Calculated properties

At the transition-state theory on optB88-vdW//r2SCAN+rVV10 level, the reaction Hf(MeCp)2Me2 → Hf(MeCp)2Me* + Me* (Hf(MeCp)2Me2 = dimethylbis(methylcyclopentadienyl)hafnium) on amorphous TiO2 with 4.1 OH/nm² (1.46 nm² supercell, gas pressure 10 Pa) (remark: r2SCAN+rVV10 missed its lab check on sticking probabilities; a lower path may exist; one patch of a glass that a learned potential made; the saddle may be that of another motion; with estimated vibrations) shows a log10 of the rate constant of the reaction from the adsorbed state in s⁻¹ (250 °C) of 4.8. According to transition-state theory on optB88-vdW//r2SCAN+rVV10, the reaction O-H* + WCl5 → O-WCl4* + HCl at a full inhibitor layer of bis(dimethylamino)dimethylsilane (bound by SiMe2(NMe2)2 + H* → SiC4H12N* + C2H7N; 1.8 per nm²) on amorphous Al2O3 with 7.2 OH/nm² (1.11 nm² supercell, gas pressure 10 Pa) (remark: not checked against measurements; from a constrained structure, not a true saddle; one patch of a glass that a learned potential made; the slab has a lower form; the top may be a constrained point on the way into the layer; with estimated vibrations) has a log10 of the rate constant of the reaction from the adsorbed state in s⁻¹ (400 °C) of 9.0. According to transition-state theory on HSE06-D3(BJ)//r2SCAN+rVV10, the reaction Ru(tmm)(CO)2* + H2 → Ru(tmm)(CO)(H2)* + CO on amorphous Si3N4 with 4.3 NH2 and 4.3 NH per nm², carrying the product of Ru(tmm)(CO)3 → Ru(tmm)(CO)2* + CO (1.16 nm² supercell, gas pressure 10 Pa) (remark: not checked against measurements; a lower path may exist; its edge-sharing tetrahedra may be unusually reactive; one patch of a glass that a learned potential made; the slab has a lower form; with estimated vibrations) has a log10 of the rate constant of the reaction from the adsorbed state in s⁻¹ (250 °C) of -6.3. At the transition-state theory on rev-vdW-DF2//r2SCAN+rVV10 level, the reaction [C2H3O2]* + HfCp(NMe2)3 → NMe2* + [C2H3O2]Hf(C5H5)(NMe2)2* (HfCp(NMe2)3 = (cyclopentadienyl)tris(dimethylamido)hafnium) at a full inhibitor layer of acetic acid (bound by AcOH → C2H3O2* + ½ H2; 7.4 per nm²) on W (110), bare (1.48 nm² supercell, gas pressure 10 Pa) (remark: not checked against measurements; from a constrained structure, not a true saddle; with estimated vibrations) shows a log10 of the rate constant of the reaction from the adsorbed state in s⁻¹ (250 °C) of -72.9. At the transition-state theory on rev-vdW-DF2//r2SCAN+rVV10 level, the reaction [C5H9O2]* + Hf(NMe2)4 → NMe2* + [C5H9O2]Hf(NMe2)3* (Hf(NMe2)4 = tetrakis(dimethylamido)hafnium) at a full inhibitor layer of pivalic acid (bound by tBuCOOH → C5H9O2* + ½ H2; 3.8 per nm²), less one molecule per cell, on Ru (0001), bare (1.57 nm² supercell, gas pressure 10 Pa) (remark: not checked against measurements; with estimated vibrations) shows a log10 of the rate constant of the reaction from the adsorbed state in s⁻¹ (250 °C) of -10.7. According to transition-state theory on HSE06-D3(BJ)//r2SCAN+rVV10, the reaction Ru(C6H6)(chd) → Ru(C6H6)* + chd (Ru(C6H6)(chd) = (benzene)(1,3-cyclohexadiene)ruthenium) on model native oxide of Mo: a-MoO3, 4.1 OH nm⁻² (1.46 nm² supercell, gas pressure 10 Pa) (remark: r2SCAN+rVV10 missed its lab check on sticking probabilities; a lower path may exist; an upper limit; from a constrained structure, not a true saddle; one patch of a glass that a learned potential made; with estimated vibrations) has a log10 of the rate constant of the reaction from the adsorbed state in s⁻¹ (250 °C) of -5.4. At the transition-state theory on ωB97M-V//r2SCAN+rVV10 level, the reaction O-[C4H12NSi]* + Hf(NEtMe)4 → O-Hf(NEtMe)3* + [C4H12NSi]NEtMe (Hf(NEtMe)4 = tetrakis(ethylmethylamido)hafnium) at a full inhibitor layer of bis(dimethylamino)dimethylsilane (bound by SiMe2(NMe2)2 + H* → SiC4H12N* + C2H7N; 1.7 per nm²) on amorphous HfO2 with 6.7 OH/nm² (1.19 nm² supercell, gas pressure 10 Pa) (remark: not checked against measurements; a higher saddle may lie on the way; from a constrained structure, not a true saddle; one patch of a glass that a learned potential made; other bonds change too; the true top may be higher; with estimated vibrations) shows a log10 of the rate constant of the reaction from the adsorbed state in s⁻¹ (250 °C) of -7.1. According to transition-state theory on rev-vdW-DF2//r2SCAN+rVV10, the reaction O-[C4H12NSi]* + MoO2Cl2 → O-MoOCl2(O[C4H12NSi])* at a full inhibitor layer of bis(dimethylamino)dimethylsilane (bound by SiMe2(NMe2)2 + H* → SiC4H12N* + C2H7N; 2.3 per nm²) on hydroxylated m-ZrO2(-111) with 4.5 × 10¹⁴ bridging OH/cm² (1.33 nm² supercell, gas pressure 10 Pa) (remark: not checked against measurements; from a constrained structure, not a true saddle; the reference layer relaxed to a lower form; the top may be a constrained point on the way into the layer; with estimated vibrations) has a log10 of the rate constant of the reaction from the adsorbed state in s⁻¹ (400 °C) of -3.0. At the transition-state theory on rev-vdW-DF2//r2SCAN+rVV10 level, the reaction [C6H5N]H* + MoCp2H2 → [C6H5N]MoH(C5H5)2* + H2 (MoCp2H2 = bis(cyclopentadienyl)dihydridomolybdenum) at a full inhibitor layer of aniline (bound by aniline → C6H6N* + ½ H2; 2.6 per nm²) on Mo (110), bare (1.54 nm² supercell, gas pressure 10 Pa) (remark: not checked against measurements; from a constrained structure, not a true saddle; with estimated vibrations) shows a log10 of the rate constant of the reaction from the adsorbed state in s⁻¹ (250 °C) of -18.4. At the transition-state theory on optB88-vdW//r2SCAN+rVV10 level, the reaction Hf(NMe2)4 → Hf(NMe2)3* + NMe2* (Hf(NMe2)4 = tetrakis(dimethylamido)hafnium) at a full inhibitor layer of ethanol (bound by EtOH → C2H5O* + ½ H2; 5.4 per nm²), less one molecule per cell, on Co (0001), bare (1.47 nm² supercell, gas pressure 10 Pa) (remark: not checked against measurements; an unconfirmed saddle; the reference layer relaxed to a lower form; with estimated vibrations) shows a log10 of the rate constant of the reaction from the adsorbed state in s⁻¹ (250 °C) of -12.3. At the transition-state theory on optB88-vdW//r2SCAN+rVV10 level, the reaction Mo(cht)(CO)3 → C10H7MoO3* + H* (by C-H scission, on the surface's metal atoms; Mo(cht)(CO)3 = tricarbonyl(cycloheptatriene)molybdenum) at a full inhibitor layer of butanethiol (bound by BuSH → C4H9S* + ½ H2; 5.6 per nm²), less one molecule per cell, on bare TiN(100) surface (1.78 nm² supercell, gas pressure 10 Pa) (remark: not checked against measurements; from a constrained structure, not a true saddle; the inhibitors move aside, over an unknown barrier; the reference layer relaxed to a lower form; with estimated vibrations) shows a log10 of the rate constant of the reaction from the adsorbed state in s⁻¹ (250 °C) of -21.3. At the transition-state theory on rev-vdW-DF2//r2SCAN+rVV10 level, the reaction [C2H3O2]* + Hf(MeCp)2Me(OMe) → Me* + [C2H3O2]Hf(MeCp)2(OMe) (Hf(MeCp)2Me(OMe) = methoxo(methyl)bis(methylcyclopentadienyl)hafnium) at a full inhibitor layer of acetic acid (bound by AcOH + OH* → C2H3O2* + H2O; 3.4 per nm²) on amorphous SiO2 with 4.1 OH/nm² (1.45 nm² supercell, gas pressure 10 Pa) (remark: not checked against measurements; an unconfirmed saddle; one patch of a glass that a learned potential made; the slab has a lower form; with estimated vibrations) shows a log10 of the rate constant of the reaction from the adsorbed state in s⁻¹ (250 °C) of -6.4. At the transition-state theory on HSE06-D3(BJ)//r2SCAN+rVV10 level, the reaction BuSH → SBu* + H* (by S-H scission, opening one of the surface's Si-Si bonds; BuSH = butanethiol) on Si(100) (2×1) reconstructed surface with every dimer atom capped by one Cl (1.18 nm² supercell, gas pressure 10 Pa) (remark: r2SCAN+rVV10 missed its lab check on sticking probabilities; with estimated vibrations) shows a log10 of the rate constant of the reaction from the adsorbed state in s⁻¹ (250 °C) of -3.0. At the transition-state theory on rev-vdW-DF2//r2SCAN+rVV10 level, the reaction [CHO2]* + HfCp(NMe2)3 → NMe2* + [CHO2]Hf(C5H5)(NMe2)2* (HfCp(NMe2)3 = (cyclopentadienyl)tris(dimethylamido)hafnium) at a full inhibitor layer of HCOOH (bound by HCOOH → CHO2* + ½ H2; 6.7 per nm²) on Cu (111), bare (1.48 nm² supercell, gas pressure 10 Pa) (remark: not checked against measurements; a lower path may exist; a surface atom is drawn up, over an unknown barrier; an unconfirmed saddle; with estimated vibrations) shows a log10 of the rate constant of the reaction from the adsorbed state in s⁻¹ (250 °C) of -2.1. According to transition-state theory on optB88-vdW//r2SCAN+rVV10, the reaction [C2H3O2]* + HfCl4 → Cl* + [C2H3O2]HfCl3* at a full inhibitor layer of acetic acid (bound by AcOH + OH* → C2H3O2* + H2O; 3.8 per nm²), less one molecule per cell, on OH-terminated disordered RuO2 layer on Ru(0001) at 3.8 OH/nm², modelling native ruthenium oxide (1.57 nm² supercell, gas pressure 10 Pa) (remark: not checked against measurements; its electronic state is in doubt; one patch of a glass that a learned potential made; the reference layer relaxed to a lower form; with estimated vibrations) has a log10 of the rate constant of the reaction from the adsorbed state in s⁻¹ (250 °C) of 7.4. At the transition-state theory on optB88-vdW//r2SCAN+rVV10 level, the reaction [C4H9S]* + Hf(NMe2)4 → NMe2* + [C4H9S]Hf(NMe2)3 (Hf(NMe2)4 = tetrakis(dimethylamido)hafnium) at a full inhibitor layer of butanethiol (bound by BuSH + OH* → C4H9S* + H2O; 5.7 per nm²), less one molecule per cell, on native cobalt oxide, modelled as wurtzite CoO(0001) with 5.7 bridging OH/nm² (1.40 nm² supercell, gas pressure 10 Pa) (remark: not checked against measurements; from a constrained structure, not a true saddle; this method nearly closes the oxide's gap; with estimated vibrations) shows a log10 of the rate constant of the reaction from the adsorbed state in s⁻¹ (250 °C) of -37.0.